crystal; symmetry; system; method; average volume per atom [A^3/atom]
orthorhombic CaO3; Aea2, no. 41; -; PBEsol; 12.0
tetragonal Ca8SnGeP2; I4/mmm, no. 139; under 2 GPa; MS-PBEl; 29.3
rhombohedral Hf3Sb2; R-3m, no. 166; -; HSE06; 24.1
tetragonal TiPd5P; P4/mmm, no. 123; -; PBEsol; 14.6